Computed values

Compound	Symmetry	Case	Theory	Remark	Result
monoclinic HfO2	P21/c	W on Hf's site next to a vacancy of Hf, net spin 0 μB at charge 0 and 1 μB at charge -1	DFT-r2SCAN	one charge is never the lowest (negative U); from an extrapolated curve; such values missed their lab check	ΔE_rel at q = 0, initial geometry q = -1 2.49 eV
anatase (TiO2)	-	point defect Sc_{Ti}, spin-polarized, total moment 0 μB at charge state +1 and 1 μB at charge state 0	DFT-HSE06	the same atoms are lower as another defect; the spin is unsure; may be a broken-symmetry spin state; from an extrapolated curve; such values missed their lab check	ΔE_rel at q = +1, initial geometry q = 0 1.14 eV; Huang–Rhys factor in charge state +1, starting from the geometry of charge state 0 26